Computed values

1. B2 PtMn: DFT-PBEsol (remark: not the ground state) elastic constant C11 131.5 GPa, elastic constant C12 212.8 GPa, elastic constant C44 111.2 GPa, largest local spin magnetic moment μ_spin 3.811 μ_B [observed: PtMn (P4/mmm): ordered moment 4.3 μB (for Mn, atomically ordered)]